DFT results

Within rev-vdW-DF2, Mo_5/β-Si3N4(0001) (bare surface) (unreacted with the surface) (remark: the same calculation in r2SCAN+rVV10 missed its lab check; an atom lies within the surface; the surface is metastable, as it has a lower form; the flat form isn't level) is found to have an energy of the heaped or upright form less the flat-lying form of -0.52 eV.

The O(i) defect in GaN (charge -2, no free-carrier scattering, 1e20 defects/cm³) was studied in r2SCAN + T-matrix and Boltzmann transport (remark: this method missed its lab check on dopants that give free carriers; the defect's scattering is probably a little low), where its ⟨τ_ph-def⁻¹⟩ at 1 THz equals 0.27 ns⁻¹, its ⟨τ_ph-def⁻¹⟩ at 1.5 THz equals 1.4 ns⁻¹, its ⟨τ_ph-def⁻¹⟩ at 2 THz equals 5.2 ns⁻¹, its ⟨τ_ph-def⁻¹⟩ at 3 THz equals 53 ns⁻¹, its ⟨τ_ph-def⁻¹⟩ at 4 THz equals 94 ns⁻¹ and its ⟨τ_ph-def⁻¹⟩ at 6 THz equals 78 ns⁻¹.

the gas-phase abstraction TaBr5 + H → TaBr4 + HBr was studied in ωB97M-V//ωB97X-D3(BJ), where its Eckart transmission coefficient for the highest-energy transition state at 100 °C equals 1.5, its Eckart transmission coefficient for the highest-energy transition state at 200 °C equals 1.3, its Eckart transmission coefficient for the highest-energy transition state at 300 °C equals 1.2 and its Eckart transmission coefficient for the highest-energy transition state at 400 °C equals 1.1.

on Mo(110), the step Mo(cyclo-CCHCHCHCH)(CO)2(NO)(a) → Mo(CO)2(NO)(a) + cyclo-CCHCHCHCH(a) was studied in harmonic transition-state theory on RPBE//rev-vdW-DF2 (remark: the barrier may be far too high, as the path may not begin at the reactant's lowest pose; DFT didn't follow the whole path), where its log₁₀(k_−1/s⁻¹), reverse step, per site with θ = 1 for each reacting adsorbate, T = 300 °C equals -6.7.

an extra K atom in amorphous La2Si2O7 (Fermi level at mid-gap) was studied in r²SCAN (remark: not checked against measurements; a learned potential made the glass), where its stable charge state q equals 1 e.

A surface Zr atom (bonded to 6 O, and to F and C of the adsorbate; 1.2 Å below the adsorbate-free surface's top heavy atom) beside reacted hexafluorobutadiene (split into C4F4 (on O and Zr) and 2 × F (on Zr)) on clean monoclinic ZrO2(-111) surface (coverage 0.75 per nm²) was studied in PBEsol ΔSCF on r2SCAN+rVV10 geometries (remark: its lab check passed, but had no case like this; other products may be lower; less sure for a transition metal in a compound), where its Zr 3d5/2 CLS relative to the substrate component equals -0.01 eV.

gaseous Pt(O2CH)2 (name: bis(formato)platinum) was studied in ωB97M-V//ωB97X-D3(BJ), where its spin multiplicity of the lowest electronic state equals 1.

The reaction Sc* + AlCl3(g) → [1 Al in Sc's place]* + ScCl3(g) at a top Sc atom (originally bonded to 5 O) on bare bixbyite Sc2O3(111) (1.67 nm² cell) was studied in rev-vdW-DF2//r2SCAN+rVV10 (remark: not checked against measurements), where its conversion-step reaction energy (negative = exothermic) equals 0.55 eV.

Within r2SCAN+rVV10, MoO2Cl2 adsorbed on a full inhibitor layer of butylphosphonic acid (bound by BuPO3H2 → PC4H10O3* + ½ H2; 5.7 per nm²) on bare Ru(0001) (1.57 nm² cell) (remark: not checked against measurements; the adsorbed precursor is ionized, so this holds only at about one per cell; the reference layer relaxed to a lower form) is found to have an energy of molecular adsorption, with negative values meaning bound of -0.83 eV.

single Mn atom on freestanding pristine monolayer 1T-ZrS2 was studied in RPBE on r2SCAN+rVV10 geometries (remark: the same calculation in r2SCAN+rVV10 missed its lab check; may not be converged), where its E_sheet + E_free atom − E_sheet+atom at the most stable site equals 2.48 eV and its energy at the top of the pass-through barrier, relative to the atom far from the sheet equals 0.04 eV.

Within RPBE//rev-vdW-DF2, an adlayer of atomic B on Pt(111) (1.29 nm² cell) (remark: the surface itself rearranges; lies above a mixture of thinner and denser layers in rev-vdW-DF2) is found to have an average formation energy per adsorbate at a coverage of 4.7 nm⁻², relative to gas-phase BH3 and H2 of -1.50 eV.

Within rev-vdW-DF2, AlH(iPr-amd) adsorbed on Al-terminated θ-CuAl2(001) (iPr-amd: N,N'-diisopropylacetamidinate) is found to have a d_max(C-N) within the adsorbate of 1.56 Å and a r(Al–H) within the adsorbate of 1.61 Å.

Within r2SCAN+rVV10, antipolar Pbca ZrO2 co-doped with 12.5% La and 6.25% Ti on the cation sublattice and charge-compensated by 3.12% vacancies on the O sublattice (stress-free, one quasi-random Zr26La4Ti2O62 cell) (remark: not checked against measurements; the polar phase is strongly distorted) is found to have an E − E_Pca2_1 of -16.3 meV per formula unit.

Within r2SCAN with HSE06 band edges, Rh on Ge's site in GeSi3 (space group P-4m2) (an ordered alloy) (remark: this method missed its lab check on levels) is found to have a zero-phonon line for hole capture in charge state 0 of 0.49 eV, a Franck-Condon shift d_FC for capture of a hole by a center of charge 0 of 0.12 eV, an average vibrational quantum for hole capture by a center of charge 0 of 31 meV, a lower bound to the Huang-Rhys S factor for hole capture at a centre in charge state 0 of 3.8, a classical hole capture barrier from the configuration coordinate diagram (initial charge 0) of 0.30 eV and an emission linewidth at 300 K for hole capture by the 0 charge state of 0.19 eV.

The recoil ejection of Al from the surface of bare AlN(10-10) (kick along the outward normal to the Al atom, which has 3 Al-N bonds to the surface and lies 0.21 Å below the highest atom, 0.93 nm² cell at 0 K, one trajectory after a recoil of 13.92 eV) was studied in r2SCAN molecular dynamics, where its kinetic energy of the aluminum atom's motion normal to the surface at 5.49 fs into the trajectory equals 12.51 eV, its kinetic energy of the aluminum atom's motion normal to the surface at 11.51 fs into the trajectory equals 9.61 eV, its kinetic energy of the aluminum atom's motion normal to the surface at 17.22 fs into the trajectory equals 7.34 eV, its kinetic energy of the aluminum atom's motion normal to the surface at 25.21 fs into the trajectory equals 5.48 eV, its kinetic energy of the aluminum atom's motion normal to the surface at 34.24 fs into the trajectory equals 4.29 eV and its kinetic energy of the aluminum atom's motion normal to the surface at 42.66 fs into the trajectory equals 3.34 eV.

the gas-phase reaction In(OtBu)3 → In(OH)(OtBu)2 + Me2C=CH2 was studied in PBE0-D3(BJ) (remark: not checked against measurements), where its ΔH(298 K) of reaction equals 70.2 kJ/mol and its reaction entropy change at 298 K, 1 bar equals 201 J/(mol K).

the MnP-type NiSi(010) / C11b MoSi2(110) junction (listed from the bottom up, matched at 5:8 surface cells, strained by up to 2.4%, each crystal's close-packed rows turned from the last one's by 2°) was studied in RPBE (remark: the same calculation in r2SCAN missed its lab check; an idealized interface; a lower structure may exist), where its W_ad (MoSi2 on NiSi) equals 2.62 J m-2.

A vacancy of Sr in tetragonal SrTiO3 (space group I4/mcm) (charge -1, spin 1/2, about C1 symmetry, nucleus: O with 2 Ti at 1.88 to 2.07 Å and 2 Sr at 2.65 to 2.71 Å, 2.74 Å from the atom with the most spin, mean of 2 alike) was studied in r2SCAN on HSE06 geometries (remark: this charge is never the stable one; some of the distortion may be the host's own; the sign means little, as η is near 1), where its nuclear quadrupole coupling constant of ¹⁷O equals -0.97 MHz.

The reaction Hf* + H(Me2amd)(g) → Hf(Me2amd)* + H* (on O) (Me2amd = N,N'-dimethylacetamidinate) at a top Hf atom (originally bonded to 5 O) on pristine amorphous HfO2 surface (1.19 nm² cell) was studied in r2SCAN+rVV10 (remark: not checked against measurements; one patch of a glass that a learned potential made), where its ΔE of ligand uptake equals -2.68 eV.

Within r2SCAN-D4//ωB97X-D3(BJ), the formation of the MoOCl⁺/I⁻ ion pair in electron collisions with free MoOClI molecules (remark: not checked against measurements) is found to have a 0 K thermochemical limit for the reaction of 8.49 eV.

Bis(ethylcyclopentadienyl)ruthenium adsorbed on a full inhibitor layer of (dimethylamino)trimethylsilane (bound by SiMe3(NMe2) + H* → SiC3H9* + C2H7N; 2.5 per nm²), less one molecule per cell, on disordered RuO2 layer on Ru(0001), with 3.8 OH per nm² (a model of ruthenium's native oxide) (1.57 nm² cell) was studied in rev-vdW-DF2//r2SCAN+rVV10 (remark: not checked against measurements; its electronic state is in doubt; one patch of a glass that a learned potential made), where its energy of molecular adsorption, with negative values meaning bound equals -0.76 eV.

A Ga atom (bonded to 5 O at 1.85 to 2.02 Å) in amorphous Ga2O3 (defect-free, quenched sample 1) was studied in LAK on r2SCAN geometries (remark: such values missed their lab check; a learned potential made the glass), where its nuclear quadrupole coupling constant C_Q of ⁷¹Ga equals -24.6 MHz.

An O atom (bonded to 1 In and 3 Zn; 3.41 Å from the defect) at interstitial H (charge +1; as a hydroxyl; nearest metals Zn at 2.3 Å, In at 2.6 Å, In at 2.8 Å, In at 2.9 Å and Zn at 3.2 Å) in a-In-Zn-O (cation ratio In:Zn = 1:2) was studied in HSE06 on r2SCAN geometries (remark: such values missed their lab check; a learned potential made the glass), where its ¹⁷O quadrupole coupling constant (C_Q) equals -4.61 MHz.

XeF2 adsorbed on bare Ni(111) (coverage 1.20 per nm², reacted: split into Xe (unbound) and 2 × F (on Ni), 2 Xe-F bonds opened) was studied in rev-vdW-DF2, where its length of the shortest adsorbate-to-surface F-Ni bond equals 2.03 Å.